When the reaction O-[C3H9Si]* + AlCl3 → O-AlCl2* + [C3H9Si]Cl at a full inhibitor layer of (dimethylamino)trimethylsilane (bound by SiMe3(NMe2) + H* → SiC3H9* + C2H7N; 2.8 per nm²) on amorphous SiO2 surface with an OH density of 4.1 nm⁻² (A = 1.45 nm² per cell) is calculated with ωB97M-V//r2SCAN+rVV10 (remark: not checked against measurements; one patch of a glass that a learned potential made; the slab has a lower form), the energy of the transition state with respect to the separated reactants is 0.12 eV, the E_a from the adsorbed state is 0.98 eV, the E(adsorbed products) − E(separated reactants) is -0.52 eV and the reaction energy from the separated reactants to the separated products is -0.12 eV.